Computed values

| crystal | symmetry | theory | result | measured |
|---|---|---|---|---|
| Fe₂O₁₂Se₄Sr | P2/m | r2SCAN+U | mass per unit volume 4.26 g/cm³; ΔE vs. competing phases 5 meV/atom | - |
| La₂O₄Pt | I4/mmm | DFT-r2SCAN | mass per unit volume 8.50 g/cm³; ΔE vs. competing phases 78 meV/atom; atomisation energy per atom 6.33 eV atom⁻¹ | - |
| B₂C₆Ca | Fmm2 | r2SCAN+rVV10 | mass per unit volume 2.18 g/cm³; ΔE vs. competing phases 47 meV/atom; atomisation energy per atom 6.99 eV atom⁻¹ | - |
| Al₃N₅Sr₃ | P1̄ | DFT-r2SCAN | mass per unit volume 4.27 g/cm³; ΔE vs. competing phases -3 meV/atom; atomisation energy per atom 4.94 eV atom⁻¹ | - |
| Ag2TeI4 | I4/m | r2SCAN+rVV10 | mass per unit volume 5.77 g/cm³; ΔE vs. competing phases 22 meV/atom; atomisation energy per atom 2.27 eV atom⁻¹ | - |
| hexagonal C40 Si₂Ti | - | DFT-r2SCAN | mass per unit volume 4.12 g/cm³; ΔE vs. competing phases 39 meV/atom; atomisation energy per atom 5.17 eV atom⁻¹; density of states at the Fermi energy 0.39 per eV per atom | Si2Ti (Fddd): density 4.13 g/cm³ (pycnometry) |
| α-F₃Fe | - | r2SCAN+rVV10 | mass per unit volume 3.88 g/cm³; ΔE vs. competing phases -259 meV/atom; atomisation energy per atom 4.54 eV atom⁻¹ | density 3.52 g/cm³ (293 K), cohesive energy 4.25 eV per atom (heats of formation) |
| Nb₂NiO₆ | P4₂/mnm | r2SCAN+U | mass per unit volume 5.55 g/cm³; ΔE vs. competing phases 30 meV/atom | - |
| Cu₄GaGd | Cmmm | DFT-r2SCAN | mass per unit volume 8.79 g/cm³; ΔE vs. competing phases -10 meV/atom; atomisation energy per atom 4.04 eV atom⁻¹; density of states at the Fermi energy 0.43 per eV per atom | - |
| Au₂HPd₃ | Imm2 | DFT-r2SCAN | mass per unit volume 14.15 g/cm³; ΔE vs. competing phases 6 meV/atom; density of states at the Fermi energy 0.27 per eV per atom | - |
| BRh₁₅Sc₅ | P4/mmm | DFT-r2SCAN | mass per unit volume 9.66 g/cm³; ΔE vs. competing phases 43 meV/atom; atomisation energy per atom 5.79 eV atom⁻¹; density of states at the Fermi energy 0.80 per eV per atom | - |
| ClZr | R3̄m | r2SCAN+D4 | mass per unit volume 4.57 g/cm³; ΔE vs. competing phases -60 meV/atom; density of states at the Fermi energy 0.22 per eV per atom | - |
| GaSr₂ | C2/m | optB86b-vdW | mass per unit volume 3.48 g/cm³; ΔE vs. competing phases 26 meV/atom; density of states at the Fermi energy 0.99 per eV per atom | - |
| KSbZn | P6₃/mmc | DFT-r2SCAN | mass per unit volume 4.02 g/cm³; ΔE vs. competing phases -107 meV/atom; atomisation energy per atom 2.15 eV atom⁻¹ | - |
| Cu₂Si₂Y | I4/mmm | DFT-r2SCAN | mass per unit volume 5.80 g/cm³; ΔE vs. competing phases -100 meV/atom; atomisation energy per atom 4.88 eV atom⁻¹; density of states at the Fermi energy 0.23 per eV per atom | - |
| LaNbSi₃ | P6₃/mmc | DFT-r2SCAN | mass per unit volume 5.37 g/cm³; ΔE vs. competing phases 7 meV/atom; atomisation energy per atom 5.55 eV atom⁻¹; density of states at the Fermi energy 0.51 per eV per atom | - |